Task: estimate the r²SCAN+D4 result for Rb5H3Cl2 [C2/m].
Answer: electron effective mass 0.70 m₀

Q: What does r2SCAN give for LaGaTeS [Pm] (remark: doubtful)?
A: The electron effective mass is 1.96 m₀.

Q: What does rev-vdW-DF2 give for CdZn4SeTe4 [Imm2]?
A: The electron effective mass is 0.07 m₀.

Task: estimate the GAM result for SrB2C2 [I4/mcm].
Answer: electron effective mass 1.23 m₀

Q: What does HISS give for a two-dimensional structure of In7GaSe5S3 [Pm] (1 layer)?
A: The electron effective mass is 0.22 m₀.

Task: estimate the PBEsol+D3 result for Mg2Cd3S3Se2 [R3m].
Answer: electron effective mass 0.14 m₀

Q: What does mBEEF give for sodium zinc arsenate [I-4]?
A: The electron effective mass is 0.45 m₀.

Q: What does mBEEF give for Mg2Cd3S4Te [R3m]?
A: The electron effective mass is 0.23 m₀.

Q: What does rVV10 give for 1T-platinum disulfide?
A: The electron effective mass is 0.27 m₀.

Q: What does LDA give for a two-dimensional structure of LiScI4 [C2/m] (1 layer) (remark: doubtful)?
A: The electron effective mass is 0.67 m₀.

Q: What does PBEsol give for HgAlGaTe2Se2 [P1]?
A: The electron effective mass is 0.12 m₀.

Q: What does r²SCAN+D3(BJ) give for SbTeBr [P3m1]?
A: The electron effective mass is 0.19 m₀.

Q: What does r²SCAN+D4 give for Cd2Zn3SSe4 [C2]?
A: The electron effective mass is 0.12 m₀.

Task: estimate the r2SCAN result for Al3Ga3PAs5 [R3].
Answer: electron effective mass 0.11 m₀

Q: What does r²SCAN+D3(BJ)-ATM give for Cs5CuAs2 [R-3m]?
A: The electron effective mass is 0.44 m₀.

Task: estimate the r²SCAN+SOC result for CsRbPdSe2 [Imm2].
Answer: electron effective mass 0.79 m₀

Q: What does PBEsol give for In3GaTeSeS2 [Pm] (remark: doubtful)?
A: The electron effective mass is 0.33 m₀.

Q: What does LDA give for Ag2AlGaSe4 [Pc]?
A: The electron effective mass is 0.09 m₀.

Q: What does HISS+SOC give for a sheet of HfZr2S3Se3 [R3] (2 layers)?
A: The electron effective mass is 0.44 m₀.

Task: estimate the r2SCAN result for Sr2MgP2 [Cmc21].
Answer: electron effective mass 0.39 m₀

Q: What does r²SCAN-L give for CsRbCa2H6 [Fm-3m]?
A: The electron effective mass is 0.52 m₀.

Task: estimate the r2SCAN result for Ni2SnO4 [Fd-3m].
Answer: electron effective mass 0.33 m₀

Q: What does N12 give for Cu2SiSe3 [Cmc21]?
A: The electron effective mass is 0.12 m₀.

Q: What does PBEsol give for KLuO2 [P63/mmc]?
A: The electron effective mass is 0.39 m₀.

Q: What does PBEsol give for a sheet of Ga2TeS?
A: The electron effective mass is 0.22 m₀.

Task: estimate the PBEsol result for YScTa2Ir4Sb3P [Pm].
Answer: electron effective mass 0.63 m₀

Q: What does rVV10 give for Sn2PtS6 [C2/m] (remark: doubtful)?
A: The electron effective mass is 0.44 m₀.

Task: estimate the PBEsol result for Mg2Cd4TeSe5 [P1].
Answer: electron effective mass 0.11 m₀

Task: estimate the LDA result for SrCaY4O8 [Amm2].
Answer: electron effective mass 0.74 m₀

Task: estimate the r2SCAN result for Rb2ZrBr5Cl [I4mm] (remark: doubtful).
Answer: electron effective mass 1.64 m₀

Task: estimate the rSCAN result for PbSnTe2 [Amm2].
Answer: electron effective mass 0.19 m₀

Q: What does HISS give for a two-dimensional structure of cadmium iodide [R-3m] (2 layers)?
A: The electron effective mass is 0.43 m₀.